Computed values

Q: What does rSCAN give for a sheet of Mo2SeSTe2 (remark: doubtful: it includes the strain energy of another functional's geometry)?
A: The E_mix (reference: MoSTe and MoSeTe sheets of the same type) is -2.860 meV atom⁻¹.